Computed values

formula & symmetry & case & method & remark & result \\
\hline
amorphous InGaZnO$_4$ quenched at 270 K/ps & - & O atom (neighbours Ga at 1.86 Å (which has 4 O), Ga at 1.99 Å (5 O), Zn at 2.04 Å (4 O), Zn at 2.47 Å (4 O); 2.45 Å from the defect) at an O vacancy holding one H (charge +1; as H on metal; the missing O was bonded to 1 Ga and 3 Zn; nearest metals Ga at 1.8 Å, Zn at 2.1 Å, Zn at 2.3 Å, Zn at 2.8 Å and Zn at 2.9 Å) & HSE06 ΔSCF on r2SCAN geometries & not checked against measurements; a learned potential made the glass; without the cell's charged background, about 0.2 eV higher per unit of positive charge & core-level O 1s binding-energy shift (relative to its element's mean in the defect-free film) 0.40 eV \\
SiO$_2$ (amorphous, dried, strained and exposed Si, free OH: 1.4/nm²) & - & O atom (bonded to C and Hf, and to Si of the surface; O-C 1.44 Å, O-Hf 2.14 Å, O-surface Si 1.75 Å) of intact adsorbed Hf(OMe)4, coverage 0.69 × 10¹⁴ cm⁻² & r2SCAN ΔSCF on r2SCAN+rVV10 geometries & not checked against measurements; one small patch, and a learned potential made the glass; the surface is metastable, as it has a lower form; at best metastable, as a reacted form is lower & core-level O 1s binding-energy shift (relative to O bonded to C and Hf in gaseous Hf(OMe)4) 2.50 eV; initial-state part of the O 1s shift (relative to O bonded to C and Hf in gaseous Hf(OMe)4) 3.03 eV; final-state (screening) part of the O 1s shift (relative to O bonded to C and Hf in gaseous Hf(OMe)4) -0.53 eV \\
monoclinic HfO2(001) on amorphous SiO2 & - & O atom (bonded to 1 H at 0.97 Å and 2 Hf at 2.12 to 2.15 Å; bonded to the added H; 0.6 Å into the monoclinic HfO2 from the interface) at an O vacancy with added 2 H (charge +2; 0.9 Å into the monoclinic HfO2 from the interface) in a stack & PBEsol ΔSCF on HSE06 geometries & atoms' shifts narrowly missed their lab check; one small model of the interface & core-level O 1s binding-energy shift (relative to the same atom without the defect) 2.84 eV; initial-state part of the O 1s shift (relative to the same atom without the defect) 2.05 eV; final-state (screening) part of the O 1s shift (relative to the same atom without the defect) 0.79 eV \\
monoclinic HfO$_2$ & #14 & tantalum interstitial, charge +1, atom: O with 1 Ta at 2.08 Å and 3 Hf at 2.12 to 2.19 Å, 2.1 Å from the defect & PBEsol ΔSCF on r2SCAN geometries & such values missed their lab check & core-level O 1s binding-energy shift (relative to the same site in the perfect crystal) 0.79 eV; core-level O 1s binding-energy shift (relative to the mean over O's sites in the perfect crystal) 0.55 eV \\
4H-SiC & #186 & carbon-site oxygen neighboring carbon-site boron, 4H polytype, charge -1, on the C site with 4 Si at 1.89 Å, atom: O with 2 Si at 1.67 Å, part of the defect & r2SCAN ΔSCF & such values missed their lab check & core-level O 1s binding-energy shift (relative to O on C's site at charge +2) -3.23 eV; initial-state part of the O 1s shift (relative to O on C's site at charge +2) -3.80 eV; final-state (screening) part of the O 1s shift (relative to O on C's site at charge +2) 0.57 eV \\
wurtzite BeO & P63mc & F on O's site, charge +1, atom: O with 4 Be at 1.58 to 1.68 Å, 2.7 Å from the defect & PBEsol ΔSCF on r2SCAN geometries & such values missed their lab check & core-level O 1s binding-energy shift (relative to the perfect crystal) 0.80 eV \\
($\bar{1}$11)-oriented monoclinic ZrO$_2$ after surface hydroxylation (4.5 × 10¹⁴ OH/cm² in bridging sites) & - & O atom (in C4H10O3P; bonded to P, and to Zr of the surface) of reacted BuPO3H2 (split into C4H10O3P (on Zr) and H (on O)), coverage 0.75 × 10¹⁴ cm⁻² & HSE06 ΔSCF on r2SCAN+rVV10 geometries & not checked against measurements; other products may be lower & core-level O 1s binding-energy shift (relative to O bonded to P in gaseous BuPO3H2) -0.73 eV \\
SiO$_2$-on-silicon system with (001) substrate orientation & - & added O atom (bonded to 1 H at 1.05 Å and 1 Si at 1.57 Å with an angle of 119°; 2.8 Å into the amorphous SiO2 from the interface) at a Si dangling bond (backed by three O) with added O (charge -1; 3.0 Å into the amorphous SiO2 from the interface) in a stack & PBEsol ΔSCF on HSE06 geometries & atoms' shifts narrowly missed their lab check; one small model of the interface; a bond of the stack has broken & core-level O 1s binding-energy shift (relative to the mean line inside the amorphous SiO2 without the defect) -2.40 eV; initial-state part of the O 1s shift (relative to the mean line inside the amorphous SiO2 without the defect) -2.31 eV; final-state (screening) part of the O 1s shift (relative to the mean line inside the amorphous SiO2 without the defect) -0.09 eV \\
monoclinic Ga$_2$O$_3$ & - & gallium-site molybdenum, charge +3, on the Ga site with 4 O at 1.84 to 1.87 Å, atom: O with 1 Mo at 1.75 Å and 2 Ga at 2.20 to 2.21 Å, 1.8 Å from the defect & PBEsol ΔSCF on r2SCAN geometries & such values missed their lab check; less sure, as charge may have moved towards the hole & core-level O 1s binding-energy shift (relative to the same site in the perfect crystal) 2.35 eV; core-level O 1s binding-energy shift (relative to the mean over O's sites in the perfect crystal) 2.13 eV \\
amorphous SiO2 on amorphous InGaZnO4 & - & O atom (bonded to 2 Si at 1.67 to 1.68 Å and 1 In at 2.34 Å; 5.4 Å from the defect's centre; 2.9 Å into the amorphous SiO2 from the interface) at an O vacancy (charge +2; 1.3 Å into the amorphous InGaZnO4 from the interface) in a stack & HSE06 ΔSCF & atoms' shifts narrowly missed their lab check; one small model of the interface; includes a wider rearrangement of the stack; atoms move off their sites; not converged with the cell's size & core-level O 1s binding-energy shift (relative to the same atom without the defect) 1.70 eV \\
bare RuAl (110) substrate & - & O atom (bonded to H and C, and to Ru of the surface) of intact adsorbed iPrOH, coverage 1.00 × 10¹⁴ cm⁻² & RPBE ΔSCF on r2SCAN+rVV10 geometries & not checked against measurements & core-level O 1s binding-energy shift (relative to O bonded to H and C in gaseous iPrOH, after adding the adsorbate-free surface's work function) -0.80 eV \\
amorphous 2:2:1 indium-gallium-zinc oxide & - & O atom (neighbours In at 2.15 Å (which has 6 O), In at 2.21 Å (5 O), In at 2.34 Å (5 O), In at 2.40 Å (5 O); 2.6 Å from the defect) at interstitial H (charge -1; as H on metal; nearest metals In at 1.9 Å, In at 2.0 Å, In at 2.2 Å, Zn at 2.9 Å and Ga at 3.2 Å) & LAK ΔSCF on r2SCAN geometries & not checked against measurements; a learned potential made the glass; usually not the lowest form at this charge; without the cell's charged background, about 0.2 eV higher per unit of positive charge & core-level O 1s binding-energy shift (relative to its element's mean in the defect-free film) -0.43 eV \\
Ru(0001), with a quarter layer of O in hcp hollows (2×2) & - & O atom (bonded to C, and to 2 Ru of the surface; accepting an H bond from O) of intact adsorbed hexafluoroacetylacetone (enol), coverage 0.99 per nm² & RPBE ΔSCF on r2SCAN+rVV10 geometries & not checked against measurements & core-level O 1s binding-energy shift (relative to O bonded to C in gaseous Hhfac, after adding the adsorbate-free surface's work function) -2.80 eV \\
alpha-quartz GeO2 & P3121 & Mg on Ge's site, charge -2, atom: O with 1 Ge at 1.69 Å and 1 Mg at 1.93 Å, 1.9 Å from the defect & PBEsol ΔSCF on r2SCAN geometries & such values missed their lab check & core-level O 1s binding-energy shift (relative to the perfect crystal) -3.08 eV \\
TiN(001)/a-ZrO$_2$/TiN(001) stack & - & O atom (bonded to 2 Zr at 1.99 to 2.16 Å and 1 Ti at 2.03 Å; 2.0 Å into the amorphous ZrO2 from the electrode's outer plane) in a stack & PBEsol ΔSCF on r2SCAN geometries & atoms' shifts narrowly missed their lab check; one small model of the interface; the stack has a lower, rebuilt form; the shift's zero is unsure by a few tenths of an eV & core-level O 1s binding-energy shift (relative to the mean line 3 to 5.5 Å from the metal in the amorphous ZrO2) -0.36 eV; initial-state part of the O 1s shift (relative to the mean line 3 to 5.5 Å from the metal in the amorphous ZrO2) -0.13 eV; final-state (screening) part of the O 1s shift (relative to the mean line 3 to 5.5 Å from the metal in the amorphous ZrO2) -0.23 eV \\
Ti$_3$AlC(001)/a-HfO$_2$/Ti$_3$AlC(001) stack & - & O atom (bonded to 4 Hf at 2.01 to 2.48 Å; 4.2 Å into the amorphous HfO2 from the electrode's outer plane) in a stack & LAK ΔSCF on r2SCAN geometries & atoms' shifts narrowly missed their lab check; one small model of the interface; the stack's own moments are left out; the shift's zero is unsure by a few tenths of an eV & core-level O 1s binding-energy shift (relative to the mean line 3 to 5.5 Å from the metal in the amorphous HfO2) 0.17 eV \\
bixbyite In$_2$O$_3$ & - & fluorine interstitial neighboring indium-site germanium, charge 0, on the In site with 6 O at 2.18 Å, atom: O with 1 Ge at 1.94 Å and 3 In at 2.18 to 2.29 Å, 1.9 Å from the defect & HSE06 ΔSCF on r2SCAN geometries & such values missed their lab check & core-level O 1s binding-energy shift (relative to the perfect crystal) 0.40 eV \\
hexagonal La$_2$O$_3$ & - & hydrogen interstitial, charge +1, atom: O with 1 H at 0.98 Å and 6 La at 2.72 to 3.00 Å, 1.0 Å from the defect & r2SCAN ΔSCF & such values missed their lab check & core-level O 1s binding-energy shift (relative to the same site in the perfect crystal) 2.95 eV; core-level O 1s binding-energy shift (relative to the mean over O's sites in the perfect crystal) 2.69 eV; initial-state part of the O 1s shift (relative to the same site in the perfect crystal) 1.93 eV; final-state (screening) part of the O 1s shift (relative to the same site in the perfect crystal) 1.02 eV \\
amorphous oxide of In and Zn in the atomic ratio 1:3 & - & O atom (neighbours Zn at 1.92 Å (which has 4 O), In at 2.23 Å (6 O), In at 2.24 Å (5 O), In at 2.38 Å (6 O)), pristine, quenched model 2 & r2SCAN ΔSCF & not checked against measurements; a learned potential made the glass & core-level O 1s binding-energy shift (relative to its element's mean in the defect-free film) -0.07 eV \\
amorphous oxide of Ga and Zn in the atomic ratio 1:1 & - & O atom (neighbours Zn at 1.95 Å (which has 4 O), Ga at 1.97 Å (4 O), Zn at 2.00 Å (4 O), Ga at 2.01 Å (4 O); 2.06 Å from the defect) at an O vacancy (charge +2; the missing O was bonded to 1 Ga and 2 Zn; nearest metals Ga at 1.8 Å, Zn at 2.1 Å, Zn at 2.2 Å, Ga at 3.2 Å and Zn at 3.5 Å) & r2SCAN ΔSCF & not checked against measurements; a learned potential made the glass; without the cell's charged background, about 0.2 eV higher per unit of positive charge & core-level O 1s binding-energy shift (relative to its element's mean in the defect-free film) 1.34 eV \\
amorphous In-Ga-Zn oxide (In:Ga:Zn = 2:1:1) & - & O atom (neighbours Ga at 1.88 Å (which has 5 O), Zn at 1.95 Å (5 O), In at 2.06 Å (5 O)), defect-free, quenched sample 2 & r2SCAN ΔSCF & not checked against measurements; a learned potential made the glass & core-level O 1s binding-energy shift (relative to its element's mean in the defect-free film) -0.59 eV \\
amorphous In-Ga oxide (In:Ga = 1:1) & - & O atom (neighbours Ga at 1.83 Å (which has 4 O), Ga at 1.83 Å (4 O), In at 2.11 Å (6 O)), defect-free, quenched sample 1 & HSE06 ΔSCF on r2SCAN geometries & not checked against measurements; a learned potential made the glass & core-level O 1s binding-energy shift (relative to its element's mean in the defect-free film) 1.09 eV \\
amorphous Al$_2$O$_3$ layer between (110)-oriented molybdenum electrodes with an additional 6.2 oxygen atoms per square nanometre & - & O atom (bonded to 2 Al at 1.75 to 1.79 Å and 1 Mo at 2.15 Å; 2.2 Å into the amorphous Al2O3 from the electrode's outer plane) in a stack & PBEsol ΔSCF on r2SCAN geometries & atoms' shifts narrowly missed their lab check; one small model of the interface; the stack has a lower, rebuilt form; the shift's zero is unsure by a few tenths of an eV & core-level O 1s binding-energy shift (relative to the mean line 3 to 5.5 Å from the metal in the amorphous Al2O3) -0.86 eV; initial-state part of the O 1s shift (relative to the mean line 3 to 5.5 Å from the metal in the amorphous Al2O3) -0.07 eV; final-state (screening) part of the O 1s shift (relative to the mean line 3 to 5.5 Å from the metal in the amorphous Al2O3) -0.79 eV \\
amorphous 4:1:1 indium-gallium-zinc oxide & - & O atom (of those within 4 Å) whose 1s level changes most at an O vacancy holding one H (charge +1) & HSE06 ΔSCF on r2SCAN geometries & not checked against measurements; a learned potential made the glass; without the cell's charged background, about 0.2 eV higher per unit of positive charge; some sites include a lasting rearrangement of the glass & core-level O 1s binding-energy shift (relative to its element's mean in the defect-free film, mean over 12 sites) 0.37 eV; core-level O 1s binding-energy shift (relative to its element's mean in the defect-free film, lowest of 12 sites) -0.09 eV; core-level O 1s binding-energy shift (relative to its element's mean in the defect-free film, highest of 12 sites) 0.90 eV \\